| Crystal | Symmetry | Method | Energy separation between the two highest valence bands [eV] |
|---|---|---|---|
| Sr2ScPaO6 | P21/c | r2SCAN | 0.00 |